formula; symmetry; method; remark; result
RbZnRuBr6; P312, No. 149; r2SCAN+rVV10; -; "shortest Ru–Br distance 2.51 Å; shortest Zn–Br distance 2.60 Å; shortest Rb–Br distance 3.37 Å"
LaTiSbO6; P312, No. 149; r²SCAN; -; "Pugh ratio (K/G) 2.56; longitudinal speed of sound 6.34 km s⁻¹; transverse sound velocity 3.21 km s⁻¹; average elastic wave velocity vm 3.60 km s⁻¹; TD 449 K; minimum lattice thermal conductivity 1.2 W/m-K"
Ca2Ni3CuAs4; P-4m2; r²SCAN; -; "Cu quadrupolar coupling constant CQ (absolute value) 1.62 MHz; highest Cu NQR frequency 0.808 MHz"
V6W5Al; Immm, No. 71; r²SCAN; -; "absorption cross section per unit volume of a small sphere in water from 400 to 700 nm 11 μm²/μm³; absorption cross section per unit volume of a small sphere in water from 700 to 1350 nm 3.4 μm²/μm³"
BaRhSiN; P4/nmm, No. 129; r²SCAN; -; "shear modulus 46.5 GPa; E-modulus 122 GPa; Poisson's ratio 0.31; ρ 6.36 g/cc; bulk modulus under hydrostatic loading 107 GPa; Ranganathan–Ostoja-Starzewski anisotropy index 0.38"
La4AsP2Te; P2/m, No. 10; r2SCAN+rVV10; -; centroid of the occupied Te 5p PDOS (EF = 0) -3.57 eV
Mn3Cr3Te2O16; P1, No. 1; HSE; -; computed energy gap 1.46 eV
Ag3CoBr2Cl6; P-1, No. 2; HSE; -; computed minimum direct energy gap 0.25 eV
CaNi3RhC; P6/mmm, No. 191; r²SCAN; -; "Ni 3d PDOS per atom integrated over occupied states 8.8; centroid of the occupied Ni 3d PDOS (EF = 0) -2.25 eV; Rh 4d PDOS per atom integrated over occupied states 8.5; centroid of the occupied Rh 4d PDOS (EF = 0) -2.26 eV; C 2p PDOS per atom integrated over occupied states 3.5; centroid of the occupied C 2p PDOS (EF = 0) -5.69 eV"
NaNbO(SeO3)2; Cmc21; r2SCAN+rVV10; -; formation energy from the elements -1.73 eV per atom
B3N3H3F3; R-3c, No. 167; HSE; -; "computed minimum direct energy gap 7.03 eV; computed electronic band gap Eg with SOC included 7.00 eV"
InGe2NbO8; I-4m2; r2SCAN shifted to the HSE06 gap; -; "long-wavelength limit of the optical refractive index n∞ 2.04; high-frequency dielectric constant ε∞ 4.18; index of refraction n for 589 nm light 2.09; long-wavelength refractive-index anisotropy 0.094; birefringence at 589 nm 0.097; V-number 31"
TlCr2V3S8; Cm, No. 8; r²SCAN; -; "shear modulus 38.9 GPa; E-modulus 96.9 GPa; Poisson's ratio 0.24; ρ 4.61 g/cc; bulk modulus under hydrostatic loading 61.9 GPa; Ranganathan–Ostoja-Starzewski anisotropy index 0.38"
NaAgC2; P4/mmm, No. 123; r2SCAN + SOC; -; "spin splitting of the valence band 0.00 meV; linear spin-splitting coefficient for holes 0.00 eV Å; conduction-electron spin splitting 0.00 meV; conduction-band spin-splitting constant α 0.00 eV Å"
LaTi2Rh2; I4/mmm, No. 139; r²SCAN; metallic, and in good metals electrons carry most of the heat; "Pugh ratio (K/G) 4.42; longitudinal speed of sound 4.55 km s⁻¹; transverse sound velocity 1.90 km s⁻¹; average elastic wave velocity vm 2.15 km s⁻¹; TD 236 K; minimum lattice thermal conductivity 0.63 W/m-K"
In2GaTe4; I-42m, No. 121; r2SCAN+rVV10; -; "optical dielectric constant (real part, 633 nm) 11; optical dielectric constant (imaginary part, 633 nm) 3.3"
PdPtZnIn; F-43m; r²SCAN; -; "plasma energy 7.94 eV; root-mean-square Fermi velocity 10.5 ×10⁵ m/s; product of electrical resistivity ρ and carrier mean free path λ 8.36 ×10⁻¹⁶ Ω m²"
ordered SnI0.5Cl1.5; C2/m, No. 12; r2SCAN+rVV10 shifted to the HSE06 gap; -; "refractive index n at 10° from [100] (λ = 589 nm) 2.17; refractive index n for 589 nm light polarised at 37° to the c axis 2.36; b-axis refractive index at 589 nm 2.38"
Bi2AsP; R3m; r2SCAN+rVV10; -; "free-carrier plasma energy without interband screening 1.56 eV; smallest principal value of unscreened ħω_p 1.44 eV; lowest volume plasmon energy Ep 16.06 eV; onset of interband transitions 0.77 eV; solar absorptance of an opaque sample 49 %; visible light transmission (VLT) through a 10 nm film 15 %"
C5H8N2O4S; P21/c, No. 14; r2SCAN + SOC; -; Eg (r2SCAN+SOC) 3.95 eV
Pd3PtIn; P-1, No. 2; r²SCAN; -; "partial DOS of Pd 4d states at EF per eV and Pd atom 0.42; partial DOS of Pt 5d states at EF per eV and Pt atom 0.61; partial DOS of In 5s states at EF per eV and In atom 0.043; partial DOS of In 5p states at EF per eV and In atom 0.29"
C13H14Cl2N2O2RuS; P-1, No. 2; r2SCAN+rVV10; -; "conduction-band density-of-states effective mass 9.8 m0; conduction band effective density of states Nc at 300 K 7.7e+20 cm⁻³; CB1–CB2 separation 0.01 eV; hole density-of-states effective mass 18 m0; effective DOS Nv (T = 300 K) 2e+21 cm⁻³; E(VB) − E(VB−1) 0.00 eV"
Y2IrZn; Fm-3m; r²SCAN; -; "partial DOS of Y 4d states at EF per eV and Y atom 0.53; partial DOS of Ir 5d states at EF per eV and Ir atom 0.31; partial DOS of Zn 3d states at EF per eV and Zn atom 0.011"
Ag2Cl6F; C2/c, No. 15; r2SCAN+rVV10; -; "plasma energy 0.98 eV; root-mean-square Fermi velocity 1.30 ×10⁵ m/s; product of electrical resistivity ρ and carrier mean free path λ 73.7 ×10⁻¹⁶ Ω m²; minimum unscreened plasma frequency 0.50 eV; highest plasma frequency ωp in any direction 1.52 eV; product of bulk resistivity and mean free path (ρ0λ) along the optimal axis 33.1 ×10⁻¹⁶ Ω m²"